CaRu₂BSi₂ (space group P4/mmm) by GGA-PBEsol (remark: without LO-TO splitting) → highest zone-center phonon frequency 608 cm⁻¹